DFT results

1. rutile chromium dioxide (001) surface, 7.2 Å film: GGA-PBEsol E_vac − EF 5.93 eV
2. orthorhombic hafnium germanate (Cmmm, #65): RPBE theoretical largest energy gap near the Fermi level 1.999 eV, theoretical occupied-unoccupied gap 1.999 eV
3. fcc nickel (111) surface, 12.2 Å film: GGA-PBE density of states N(E) averaged over approximately EF ± 0.2 eV 1.752 states/eV per atom, spin polarization near the Fermi level -80.27 %, maximum local spin moment 0.743 Bohr magnetons
4. trigonal GaIn3Se4 (P3m1, #156), Hg substituting for Ga (Hg_{Ga}), 1 in 4: PBE+D3(BJ) lattice constant a 3.996 Å, c lattice constant 16.47 Å, average distance from the dopant site to its 4 nearest neighbors 2.717 Å, volumetric strain based on volume per atom 0.441 %
5. cubic gallium antimonide, neutral missing Ga atom (v_{Ga}), 32-atom cell, Sb-rich: GGA-PBEsol (remark: doubtful) formation energy E_f 1.11 eV
6. monoclinic TiZrSeS5 (Pm, #6), nanosheet, 1 layer: PBE+D3(BJ) ⟨dNN⟩ 2.343 Å, separation of the outermost nuclei along the surface normal 6.047 Å, lattice constant a 3.522 Å, b 4.994 Å
7. chalcopyrite ZnGeP2 (I-42d), (110) surface, 9.7 Å film: DFT-LDA γ_surf 1.01 J/m^2
8. monoclinic Al5Cu3Rh2 (010) surface (Cm, #8), 8.2 Å film: r²SCAN (remark: doubtful: it includes the strain energy of another functional's geometry) γ_surf 1.69 J/m^2
9. HfZrTi2NbN5 (Imm2): r²SCAN density of states N(E) averaged over approximately EF ± 0.4 eV 0.402 states/eV per atom, energy relative to the composition-weighted average of HfTi3NbN5 and HfZr3NbN5 in their Imm2 forms 18.39 meV/atom
10. orthorhombic NbTaAsP (010) surface (Imm2, #44), 6.9 Å film: rev-vdW-DF2 density of states N(E) averaged over approximately EF ± 0.2 eV 0.519 states/eV per atom
11. Mg2Sr Laves phase, Ca substituting for Sr (Ca_{Sr}), 1 in 12: GGA-PBE density of states N(E) averaged over approximately EF ± 0.4 eV 0.714 states/eV per atom
12. GaCsS2-mC16 (001) surface, 16.6 Å film: MACE-MPA-0 (machine-learned potential) γ_surf 0.37 J/m^2
13. trigonal Ge2Si (P3m1, #156), neutral antisite Ge on the Si sublattice (Ge_{Si}) (site 1 of 2), 24-atom cell: GFN1-xTB (tight binding) theoretical largest energy gap near the Fermi level 0.284 eV, theoretical occupied-unoccupied gap 0.284 eV
14. hexagonal MoTaS2Se2 (P-6m2, #187): PBE+D3(BJ) lattice constant a 3.289 Å, c lattice constant 12.28 Å
15. tetragonal TiLiO2 (110) surface (P4/mmm, #123), 8.4 Å film: GGA-PBEsol E_vac − EF 2.45 eV
16. TiNbB4 (P6/mmm): r²SCAN density of states N(E) averaged over approximately EF ± 0.4 eV 0.237 states/eV per atom
17. monoclinic Cu2NiPt (010) surface (Cm, #8), 5.3 Å film: PET-OMat-S (machine-learned potential) γ_surf 1.90 J/m^2
18. orthorhombic tantala (010) surface (Cmmm, #65), 19.5 Å film: HSE06@PBE E_vac − E_CBM 3.98 eV [expt.: Ta2O5 (phase not stated): electron affinity = 3.3 eV]
19. GeSb2Se4 (R3m), sheet, 2 layers: rev-vdW-DF2 (remark: doubtful) E_vac − EF 4.66 eV
20. tetragonal NiGdSi (P4/nmm, #129): PET-OMat-S (machine-learned potential) enthalpy of formation -0.76 eV per atom
21. trigonal B2CTe (P3m1, #156), nanosheet, 2 layers: r²SCAN (remark: doubtful) E_vac − EF 2.97 eV
22. ScTiN2 (Pmmn), (010) surface, 8.8 Å film: MACE-MPA-0 (machine-learned potential) γ_surf 1.45 J/m^2
23. monoclinic TiZrGeSi3 (C2, #5): GGA-PBEsol volume 15.5 A^3/atom
24. tetragonal Ti2CaBaO6 (P4/mmm, #123): GGA-PBEsol volume 12.0 A^3/atom